We ran r²SCAN+rVV10 on In3KBr4 (space group P2/c) and found that its mean Bader charge (K) is 0.83 e, its mean Bader charge (In) is 0.69 e and its mean Bader charge (Br) is -0.73 e.

We ran DFT (r2SCAN) on Be3Au4 (space group I4/mmm) and found that its unscreened plasma energy of free electrons is 7.11 eV, its least unscreened plasma energy over polarisations is 4.61 eV, its plasmonic quality −ε1/ε2 at 633 nm is 0.75, its sunlight absorbed by an opaque piece is 26 %, its daylight through a 10 nm film is 26 % and its width of hyperbolic range is 0.00 eV.

When MnAg4Ge2S7 (space group Cc) is calculated with DFT (r2SCAN), the mean Bader charge (Ag) is 0.45 e, the mean Bader charge (Mn) is 1.24 e, the mean Bader charge (Ge) is 1.41 e and the mean Bader charge (S) is -0.84 e.

We ran r²SCAN+rVV10 on Pb3Xe11F58P6 (space group C2/m) and found that its mean Bader basin volume (Pb) is 19.2 Å³, its mean Bader basin volume (P) is 2.2 Å³, its mean Bader basin volume (Xe) is 32.3 Å³ and its mean Bader basin volume (F) is 14.3 Å³.

When RbZnIF2 (space group Cmcm) is calculated with r²SCAN+rVV10, the calculated least direct gap is 3.60 eV and the calculated band gap with spin-orbit coupling is 3.34 eV.

We ran DFT (r2SCAN) on KTlH2F4 (space group I422) and found that its calculated least direct gap with spin-orbit coupling is 5.04 eV.

We ran DFT (r2SCAN) on AgPd2Sr (space group R-3m) and found that its colour CIELAB (L*) is 80, its colour CIELAB (a*) is 1, its colour CIELAB (b*) is 4 and its colour CIELAB (C*) is 4.

When La3Cu3Al (space group Cmcm) is calculated with DFT (r2SCAN), the unscreened plasma energy of free electrons is 2.53 eV, the least unscreened plasma energy over polarisations is 2.24 eV, the lowest plasmon is 12.05 eV, the plasmonic quality −ε1/ε2 at 633 nm is 0.48, the sunlight absorbed by an opaque piece is 35 % and the daylight through a 10 nm film is 27 %.

When GaSbO3 (space group R-3) is calculated with r²SCAN+rVV10, the energy above hull is 23 meV/atom, the cohesive energy is 4.65 eV/atom, the density is 5.43 g/cm³ and the formation energy with spin-orbit coupling is -1.769 eV/atom.

We ran DFT (r2SCAN) on Pt2YCa2 (space group P4/mbm) and found that its nearest neighbours (Pt–Pt) is 2.75 Å, its nearest neighbours (Y–Pt) is 2.91 Å and its nearest neighbours (Ca–Pt) is 3.07 Å.

We ran DFT (r2SCAN) on ordered ScGa1.5Al0.5 (space group Fmmm) and found that its states at the Fermi level per eV per atom of its element (Sc 3d) is 0.66, its states at the Fermi level per eV per atom of its element (Ga 4s) is 0.029, its states at the Fermi level per eV per atom of its element (Ga 4p) is 0.16 and its states at the Fermi level per eV per atom of its element (Al 3p) is 0.18.

When K2SmMoO8P (space group Ibca) is calculated with DFT (r2SCAN), the shear modulus is 23.4 GPa, the Young's modulus is 61.6 GPa, the Poisson ratio is 0.32, the density is 3.76 g/cm³, the hydrostatic bulk modulus is 55.1 GPa and the universal anisotropy index is 2.4.

We ran DFT (r2SCAN) on RbK(OH)2 (space group I4/m) and found that its nearest neighbours (O–H) is 0.97 Å, its nearest neighbours (K–O) is 2.68 Å and its nearest neighbours (Rb–O) is 3.08 Å.

When C12H12NO2P (space group P21) is calculated with r²SCAN+rVV10, the gap slope with pressure is -51.9 meV/GPa, the calculated gap slope with log volume is 0.60 eV, the calculated least direct gap slope with log volume is 0.42 eV and the hydrostatic bulk modulus is 11.6 GPa.

We ran DFT (r2SCAN) on Mg2B2O5 (space group P1) and found that its mean electron mass is 0.49 electron masses.

We ran DFT (r2SCAN) on Y3Zr3TaN8 (space group R-3m) and found that its field gradient Vzz (Ta) is 1.91 ×10²¹ V/m², its field gradient's asymmetry (Ta) is 0.00, its quadrupole coupling size (Ta) is 146 MHz and its highest NQR line (Ta) is 31.3 MHz.